DFT results

At the WC level, CuGeTe [Pmn2_1] (using the PdGeTe cell parameters) shows a N(E) within ~0.2 eV of E_F of 0.493 states/eV per atom. At the PBEsol+SOC level, WMn2Si (tungsten manganese silicide) [Fm-3m] shows a N(E) within ~0.2 eV of E_F of 0.429 states/eV per atom.